Simulation summary

compound	space group	theory	computed minimum direct band gap with spin-orbit coupling [eV]
BiGaIn2Se6	C2/c	r²SCAN+rVV10	1.37
RaSr2MgSi2O8	P-3m1	DFT-r2SCAN	5.76
O6Pb2Pt	Pnnm	DFT-r2SCAN	0.43
C4H8Br4STe	P-1	r²SCAN+rVV10	2.06